{"formula": "Zn2Br3I", "sg": "P-6m2", "xc": "SevenNet-0 (machine-learned potential)", "formation energy [eV/atom]": -0.7}
{"formula": "Sn3CGe2", "sg": "Cm", "xc": "PET-MAD-S 1.6 (machine-learned potential)", "formation energy [eV/atom]": 0.4}
{"formula": "NbTa3C4", "sg": "C2/c", "xc": "DFT-PBE", "formation energy [eV/atom]": -0.6}
{"formula": "cadmium metastannate", "sg": "R3m", "xc": "revTPSS", "remark": "doubtful: it includes the strain energy of another functional's geometry", "formation energy [eV/atom]": -1.3}
{"formula": "Sn2SeS", "sg": "Pmc21", "xc": "MACE-MPA-0 (machine-learned potential)", "formation energy [eV/atom]": -0.4}
{"formula": "MoCr2TiN4", "sg": "Pmm2", "xc": "SevenNet-0 (machine-learned potential)", "formation energy [eV/atom]": -0.7}
{"formula": "SbTe", "sg": "P63/mmc", "case": "initialized in the NiAs-type phase", "xc": "PET-OMAD-S (machine-learned potential)", "formation energy [eV/atom]": 0.1}
{"formula": "Ta4SnC3Ge2", "sg": "P3m1", "xc": "DFT (r2SCAN)", "remark": "doubtful: it includes the strain energy of another functional's geometry", "formation energy [eV/atom]": 0.3}
{"formula": "GaZnLa", "sg": "P-6m2", "xc": "DFT-PBEsol", "formation energy [eV/atom]": -0.5}
{"formula": "B2NP", "sg": "P-6m2", "xc": "DFT (LDA)", "formation energy [eV/atom]": 0.1}
{"formula": "BiAsS2", "sg": "P3m1", "xc": "PET-OMAD-S (machine-learned potential)", "remark": "doubtful: it includes the strain energy of another functional's geometry", "formation energy [eV/atom]": -0.2}
{"formula": "TaPb2AlO6", "sg": "Pmm2", "xc": "DFT-PBEsol", "formation energy [eV/atom]": -2.3}